First-principles data

compound; symmetry; system; theory; remark; result
NiCuAl2; P4/mmm, No. 123; (110) surface, slab thickness = 8.3 Å; PBE; -; density of states within about 0.2 eV of the Fermi energy 0.378 states/eV per atom
Li7Sn2; Cmmm, No. 65; (110) surface, slab thickness = 11.9 Å; RPBE; doubtful; density of states within about 0.2 eV of the Fermi energy 0.354 states/eV per atom
TiAl; P4/nmm, No. 129; (100) surface, slab thickness = 8.4 Å; vdW-DF-cx; -; density of states within about 0.2 eV of the Fermi energy 0.978 states/eV per atom
Pd3In; -; (100)-oriented film, ~8 Å thick ({110} of the parent tetragonal lattice); PW91; -; density of states within about 0.2 eV of the Fermi energy 0.546 states/eV per atom
Co2InSb; P21; -; PBEsol; -; density of states within about 0.2 eV of the Fermi energy 0.603 states/eV per atom
Bi2Te3-type In2Te3; -; two-dimensional structure, 3-layer; PBE; doubtful; density of states within about 0.2 eV of the Fermi energy 0.307 states/eV per atom
WMoSi4; P4/mmm, No. 123; -; PBEsol; -; density of states within about 0.2 eV of the Fermi energy 0.089 states/eV per atom
Heusler NbRu2Al; -; (110) surface, slab thickness = 4.3 Å; r2SCAN+rVV10; -; density of states within about 0.2 eV of the Fermi energy 0.685 states/eV per atom
Ni3Sn; Pmmn, No. 59; (100) surface, slab thickness = 4.2 Å; r2SCAN; -; density of states within about 0.2 eV of the Fermi energy 1.434 states/eV per atom
AlFe; Pm-3m; (110) surface, 4.0 Å film; PBE; -; "density of states within about 0.2 eV of the Fermi energy 1.014 states/eV per atom; near-EF spin polarization -47.24 %; largest single-site spin moment (m_max) 2.133 Bohr magnetons"
BaNiS2; P4/nmm, No. 129; (100) surface, slab thickness = 10.8 Å; vdW-DF-cx; -; density of states within about 0.2 eV of the Fermi energy 0.548 states/eV per atom
Li3N-type Na3N; -; -; PBEsol; doubtful; density of states within about 0.2 eV of the Fermi energy 0.101 states/eV per atom
LaAu; Cmcm; (010) surface, 22.7 Å film; r2SCAN; -; density of states within about 0.2 eV of the Fermi energy 0.775 states/eV per atom
NbPSe; Immm; -; PBEsol; -; density of states within about 0.2 eV of the Fermi energy 0.470 states/eV per atom
Ca; -; (110)-oriented film, ~10 Å thick; PBE; -; density of states within about 0.2 eV of the Fermi energy 1.367 states/eV per atom
Pt2AuAg; C2/m, No. 12; -; LDA; -; density of states within about 0.2 eV of the Fermi energy 0.480 states/eV per atom
WMo3; Immm; (010) surface, 4.4 Å film; LDA; -; density of states within about 0.2 eV of the Fermi energy 1.085 states/eV per atom
MgCd3; Pm-3m, No. 221; (111) surface, slab thickness = 10.3 Å; PBE+D3(BJ); -; density of states within about 0.2 eV of the Fermi energy 0.445 states/eV per atom
2H-Ag; -; (0001) surface, slab thickness = 9.5 Å; LDA; -; density of states within about 0.2 eV of the Fermi energy 0.307 states/eV per atom
AlN; -; (001)-oriented film, ~10 Å thick, outermost Al replaced by B; revPBE; -; density of states within about 0.2 eV of the Fermi energy 0.105 states/eV per atom
BaSi; Cmcm, No. 63; -; PBEsol; -; density of states within about 0.2 eV of the Fermi energy 0.338 states/eV per atom
CuGaTe2; R-3m; -; PBEsol; -; "density of states within about 0.2 eV of the Fermi energy 0.587 states/eV per atom; average Fermi velocity 7.185 10⁵ m/s"
RhNiAl2; P4/mmm; -; r2SCAN+rVV10; -; "density of states within about 0.2 eV of the Fermi energy 0.405 states/eV per atom; average Fermi velocity 4.715 10⁵ m/s"
MgZn2-type CaLi2; -; (10-10) surface, slab thickness = 15.9 Å; r2SCAN; -; density of states within about 0.2 eV of the Fermi energy 0.678 states/eV per atom
MnP-type PtSi; -; -; revPBE; -; density of states within about 0.2 eV of the Fermi energy 0.223 states/eV per atom
WPt; Pmma, No. 51; (001) surface, slab thickness = 19.9 Å; PBE; -; density of states within about 0.2 eV of the Fermi energy 0.725 states/eV per atom
Sc2YN3; P-3m1; -; PBEsol; -; density of states within about 0.2 eV of the Fermi energy 0.029 states/eV per atom
NiAs-type CrSb; P63/mmc, No. 194; (10-10) surface, slab thickness = 6.8 Å; PBEsol; -; "density of states within about 0.2 eV of the Fermi energy 0.582 states/eV per atom; near-EF spin polarization 48.73 %; largest single-site spin moment (m_max) 2.965 Bohr magnetons"
Ga2NP; R3m; -; PBEsol; -; density of states within about 0.2 eV of the Fermi energy 0.079 states/eV per atom
Hf2Au; I4/mmm, No. 139; -; PW91; -; "density of states within about 0.2 eV of the Fermi energy 0.360 states/eV per atom; average Fermi velocity 4.940 10⁵ m/s"
Zr3Al; Pm-3m, No. 221; (111) surface, slab thickness = 5.1 Å; WC; -; density of states within about 0.2 eV of the Fermi energy 1.983 states/eV per atom
IrPtGeSi; Pmn21; (100) surface, 7.2 Å film; PW91; -; density of states within about 0.2 eV of the Fermi energy 0.519 states/eV per atom